Computed values

| Formula | Symmetry | System | Functional | n at 589 nm including e–h interaction |
|---|---|---|---|---|
| BaLi2GeSe2S2 | No. 42 | on the lattice of Li2PbGeSe2S2 | G0W0+BSE | 2.424 |
| CdCa2I6 | No. 162 | - | HSE06+BSE | 2.217 |
| ZnHOF | No. 8 | - | HSE06+BSE | 1.674 |
| Li2H4O2BrI | No. 25 | -0.5% uniaxial strain along [001] | G0W0+BSE | 1.813 |